First-principles data

Pt₅Sn₂ intermetallic (space group P4/mmm), bismuth on the tin site (12-fold site), 25% Bi doping; r²SCAN; mean density of states in a window of roughly ±0.4 eV centred on EF: 0.349 states/eV per atom